DFT results

Crystal; Space group; Functional; E_f [eV per atom]
CoAlSi; Pnma, #62; r²SCAN; -0.2
K8TaMo7O24; P4/mmm; r²SCAN; -2.3
Co2TeO6; P4_2/mnm, #136; r²SCAN; -1.2
half-Heusler HfCoBi; -; r²SCAN; -0.3